When Sc2Rh4ZnGa (No. 123) is calculated with r2SCAN, the average self-force constant of Sc is 150 N/m, the average self-force constant of Rh is 144 N/m, the average self-force constant of Zn is 107 N/m and the average self-force constant of Ga is 116 N/m.
When Sc3MgC (No. 221) is calculated with r2SCAN, the average self-force constant of Sc is 113 N/m, the average self-force constant of Mg is 66 N/m and the average self-force constant of C is 127 N/m.
When Pr2Tl (No. 59) is calculated with r2SCAN, the average self-force constant of Pr is 60 N/m and the average self-force constant of Tl is 58 N/m.
When Ca3Ni2O7 (Cmc21) is calculated with r2SCAN+U, the average self-force constant of Ca is 126 N/m, the average self-force constant of Ni is 371 N/m and the average self-force constant of O is 156 N/m.
We ran r2SCAN+rVV10 on C4H11GaN2S2 (No. 14) and found that its average self-force constant of N is 780 N/m, its average self-force constant of H is 229 N/m, its average self-force constant of Ga is 194 N/m, its average self-force constant of C is 829 N/m and its average self-force constant of S is 125 N/m.
When CdGaON (No. 29) is calculated with r2SCAN, the average self-force constant of Cd is 143 N/m, the average self-force constant of Ga is 301 N/m, the average self-force constant of O is 167 N/m and the average self-force constant of N is 292 N/m.
We ran r2SCAN on SrLa2Ta2N6 (No. 139) and found that its average self-force constant of Sr is 109 N/m, its average self-force constant of La is 160 N/m, its average self-force constant of Ta is 461 N/m and its average self-force constant of N is 199 N/m.
We ran r2SCAN+rVV10 on C4H14Cl4HgN2 (P21/c) and found that its average self-force constant of N is 966 N/m, its average self-force constant of H is 241 N/m, its average self-force constant of Hg is 98 N/m, its average self-force constant of C is 824 N/m and its average self-force constant of Cl is 47 N/m.